Computed values

transition-state theory on r²SCAN+rVV10 run on 2×1-reconstructed Si(001), otherwise Br-terminated, reaction SiH2Cl2(g) → SiH2Cl* + Cl* (dissociative adsorption) at the two atoms of one dimer (bare Si and bare Si), surface cell area 2.36 nm² (remark: this method missed its lab check on barriers) finished: base-10 logarithm of the per-site rate (s⁻¹, per free site) of barrier crossing from the gas at 1 Torr and 400 °C = 4.3, base-10 logarithm of the per-site rate (s⁻¹, per free site) of barrier crossing from the gas at 1 Torr and 600 °C = 3.6, base-10 logarithm of the per-site rate (s⁻¹, per free site) of barrier crossing from the gas at 1 Torr and 800 °C = 3.3, base-10 logarithm of the per-site rate (s⁻¹, per free site) of barrier crossing from the gas at 1 Torr and 1000 °C = 3.0, log₁₀ of the first-order rate constant for reaction from the adsorbed state, in s⁻¹, at 400 °C = 11.4, log₁₀ of the first-order rate constant for reaction from the adsorbed state, in s⁻¹, at 600 °C = 11.6
transition-state theory on RPBE//r²SCAN+rVV10 run on α-cristobalite SiO₂(101) surface with 2.4 trimethylsiloxy groups/nm² and 2.4 OH/nm², etch step (*O)Si(CH3)3 + HI(g) → (*O)SiI(CH3)2 + CH4(g) (HI replacing CH3), surface unit cell of 1.63 nm² (remark: r2SCAN+rVV10 missed its lab check on barriers) finished: log10 of the rate per empty site in s⁻¹ for gas-phase reactant at 1 Torr crossing the barrier at 25 °C = -29.7, log10 of the rate per empty site in s⁻¹ for gas-phase reactant at 1 Torr crossing the barrier at 250 °C = -16.2, log10 of the rate per empty site in s⁻¹ for gas-phase reactant at 1 Torr crossing the barrier at 600 °C = -9.0